Simulation summary

We ran PET-OMat-S (machine-learned potential) on ordered Sn0.5Ge0.5 in C2/m and found that its mean atomic volume is 29.9 A^3/atom.

When Ti2TaSi2 in P4/mbm is calculated with DFT-HSE06, the mean atomic volume is 15.1 A^3/atom.

When ZrV2N3 in R32 is calculated with r2SCAN+D3(BJ)-ATM, the mean atomic volume is 9.6 A^3/atom.

When ordered Mg0.2Zn0.8S0.8Te0.2 in P1 is calculated with DFT-PBEsol, the mean atomic volume is 21.4 A^3/atom.